DFT results

[LDA] Al1 B4 N5 (I-4, #82): computed E_g = 3.9 eV
[GLLB-SC] BaSrZrS4 (P21/m), on the lattice of BaSrTiS4: computed E_g = 4.3 eV
[HSEsol] Cd1 Pb1 Se3 Sn1 (I4mm, #107): computed E_g = 0.0 eV
[HSE06] Au1 Ca1 In3 (I4mm, #107): computed E_g = 0.0 eV
[HSE06] Hg1 Pb2 S1 Te2 (I4/mmm, #139): computed E_g = 0.3 eV
[rVV10] C16H10ZnN4S4 (C2, #5), (010) biaxial strain, ε = +2%: computed E_g = 2.5 eV
[r2SCAN] Au1 Ge4 (Ccce, #68): computed E_g = 0.0 eV
[GW (G0W0@HSE06)] ordered Mg0.5Zn0.5Se0.25Te0.75 (P-4m2, #115): computed E_g = 3.1 eV
[DD-PBE0] Ca2Al2SiGeO8F2 (C2): computed E_g = 8.4 eV
[B3LYP] Tl2PbZn2S4 (C2/m): computed E_g = 2.3 eV
[LDA] F1 H6 N1 Si1 (R3m, #160), under 0.5 GPa: computed E_g = 4.7 eV
[evGW0@r2SCAN] ordered GaTe0.5S0.5 (P3m1, #156), P3m1-ordered, unlike-pair fraction 17%: computed E_g = 1.2 eV